Calculated properties

Q: What does DFT-r2SCAN give for tetragonal Sc2Hf2Sn2C in I4/mmm, no. 139?
A: The shortest Hf–C distance is 2.22 Å, the shortest Sc–C distance is 2.33 Å and the shortest Sc–Sn distance is 3.02 Å.

Q: What does r²SCAN+rVV10 give for Rb3La2PuSe6 in C2/m?
A: The ΔE to next VB (same spin) is 0.10 eV and the energy separation between the spin-up and spin-down valence-band maxima is 1.06 eV.